DFT results

| formula | space group | case | method | largest long-lived d-shell local moment in the paramagnetic state [μ_B] | largest instantaneous d-electron local moment [μ_B] | mass enhancement m*/m |
|---|---|---|---|---|---|---|
| NbRh | P4/mmm | (101) slab, 11.4 Å thick | PBEsol+DMFT | 0.170 | 1.769 | 1.142 |